In2S3 (space group R-3c), Nb substituting for In, 1 in 12 by r²SCAN -> unit-cell edge length a 6.598 Å, doped-site bond distance d_avg, averaged over the 6 nearest neighbours 2.536 Å, ΔV_atom/V_atom -0.499 %